First-principles data

W8CoNiSi2 [P422] / DFT-PBEsol / formation energy: -0.15 eV per atom
HfWMo2N4 [P2/m], at 6 gigapascals / DFT-PBE / density of states within about 0.2 eV of the Fermi energy: 0.442 states/eV per atom
graphite (carbon) [P63/mmc], (0001) in-plane biaxial strain of +0.5% / DFT (LDA) / wavenumber of the lowest-lying optical phonon at the Brillouin zone centre (negative if imaginary): 44.18 cm⁻¹
GeSi2O6 [C2], +2.4% axial strain along [001] at fixed cross-section / DFT-PBEsol / average electron effective mass: 0.53 mₑ